Computed values

When Zr3RhPtAuZn3 (space group P-6) is calculated with DFT-r2SCAN, the formation energy is -0.73 eV per atom.

When Ra2PuTiO6 (space group Fm-3m) is calculated with DFT-r2SCAN, the formation energy is -3.28 eV per atom.